Cd2Al2SiGeO8F2 in C2, -2.4% uniaxial strain along [010]
functional: hybrid DFT (HSE06)
longest distance from Al to its first shell of neighbours: 1.885 Å
mean transverse strain: 0.885 %

Ti6W5Al in Immm, -1.5% uniaxial strain along [100]
functional: DFT (r2SCAN)
longest distance from Al to its first shell of neighbours: 3.182 Å
mean transverse strain: 0.522 %